MgHg2 in I4/mmm
functional: r2SCAN
energy above competing phases: 19 meV/atom
states at Fermi level: 0.25 per eV per atom

HgWAsPSe2 in #156
functional: r2SCAN+rVV10
magnetic moment: 0.0 μB per atom

ScNb3O6 in #155
functional: HSE06
electronic permittivity: 8.62
lowest optical vibration at Γ: 225 cm⁻¹
highest vibration at Γ, with the longitudinal shift: 743 cm⁻¹

Ti2O3F2 in #5
functional: HSE06
computed band gap: 4.2 eV